According to PBEsol ΔSCF on r2SCAN geometries, a vacancy of Zr in HfZrO4 in Pc (polar orthorhombic phase, Hf and Zr in alternate (001) planes, charge -4, atom: Zr with 7 O at 1.92 to 2.31 Å, 3.7 Å from the defect) (remark: such values missed their lab check, which had only other elements) has a Zr 3d core-level shift relative to the perfect crystal of -0.82 eV.

At the r2SCAN ΔSCF level, a chlorine atom occupying an oxygen lattice site complexed with interstitial fluorine (Cl_O–F_i) in monoclinic ZrO2 (charge +2, on the O site with 3 Zr at 2.05 to 2.16 Å, atom: Zr with 6 O at 2.04 to 2.38 Å, 1 F at 2.38 Å and 1 Cl at 2.47 Å, 2.4 Å from the defect) (remark: such values missed their lab check, which had only other elements) shows a Zr 3d core-level shift relative to the perfect crystal of 0.67 eV, an initial-state contribution to the Zr 3d core-level shift relative to the perfect crystal of 0.72 eV and a ΔE_B(Zr 3d) due to final-state effects (vs. the pristine host) of -0.05 eV.

At the HSE06 ΔSCF level, a Zr atom (bonded to 7 O at 2.00 to 2.61 Å; 5.8 Å into the amorphous ZrO2 from the interface) in a stack of a-ZrO2 on a-SiO2 (remark: atoms' shifts narrowly missed their lab check; one small model of the interface) shows a ΔBE(Zr 3d) vs. the amorphous ZrO2 interior mean of 0.27 eV.

According to r2SCAN ΔSCF, a zirconium atom occupying a silicon lattice site complexed with an oxygen vacancy (Zr_Si–V_O) in quartz (SiO2) in P3221 (charge +2, atom: Zr with 6 O at 1.89 to 2.64 Å, part of the defect) (remark: such values missed their lab check, which had only other elements; an unsure alignment) has a Zr 3d core-level shift with respect to Zr_Si in the 0 charge state of 2.03 eV and a Zr 3d BE shift due to initial-state effects, relative to the Zr-on-Si defect at q = 0 of 2.16 eV.

At the r2SCAN ΔSCF on HSE06 geometries level, a Zr atom (bonded to 6 O at 2.01 to 2.53 Å; 2.0 Å from the defect's centre; 3.7 Å into the orthorhombic Hf0.5Zr0.5O2 from the interface) at an O vacancy (charge 0; 3.0 Å into the orthorhombic Hf0.5Zr0.5O2 from the interface) in a stack of layer of (100)-oriented o-Hf0.5Zr0.5O2 with an amorphous SiO2 underlayer (remark: atoms' shifts narrowly missed their lab check; one small model of the interface; the alloy is an ordered stand-in) shows a defect-induced shift in the Zr 3d binding energy of the same atom of -1.16 eV.

At the PBEsol ΔSCF on HSE06 geometries level, a Zr atom (bonded to 7 O at 2.01 to 2.72 Å; 3.9 Å from the defect's centre; 1.6 Å into the amorphous ZrO2 from the interface) at interstitial H (charge +1; 1.6 Å into the amorphous Al2O3 from the interface) in a stack of a-ZrO2 on a-Al2O3 (remark: atoms' shifts narrowly missed their lab check; one small model of the interface) shows a ΔE_B(Zr 3d) referenced to the average line position inside the a-ZrO2 layer without the defect of 0.40 eV, an initial-state contribution to the Zr 3d core-level shift relative to the mean line position inside defect-free amorphous ZrO2 of 0.37 eV and a Zr 3d CLS, screening part (ref. mean line inside defect-free a-ZrO2) of 0.03 eV.

According to PBEsol ΔSCF on r2SCAN geometries, Zr on In's site next to a vacancy of In in bixbyite In2O3 in Ia-3 (charge -2, on the In site with 6 O at 2.18 Å and the In site with 6 O at 2.13 to 2.23 Å, atom: Zr with 6 O at 1.98 to 2.26 Å, part of the defect) (remark: such values missed their lab check, which had only other elements) has a Zr 3d core-level shift with respect to Zr_In in the +1 charge state of -1.28 eV.

According to r2SCAN ΔSCF, a Zr atom (bonded to 7 O at 2.02 to 2.43 Å; 3.3 Å into the amorphous ZrO2 from the electrode's outer plane) in a stack of a-ZrO2 between two TiN(001) contacts (5.2 extra O/nm²) (remark: atoms' shifts narrowly missed their lab check; one small model of the interface; a final state screened by an electron from the metal, up to 1 eV under the poorly screened one; the shift's zero is unsure by a few tenths of an eV) has a Zr 3d core-electron binding energy shift (ΔCEBE), zeroed at the mean for amorphous ZrO2 lying 3 to 5.5 Å from the metal of 0.13 eV.